Within DFT-PBEsol, a homoepitaxial Cu adatom on Cu(110) under 3% biaxial tensile strain (remark: the same calculation in r2SCAN+rVV10 missed its lab check on metal adatoms) is found to have an adsorption energy from the free atom (negative if bound) of -3.730 eV.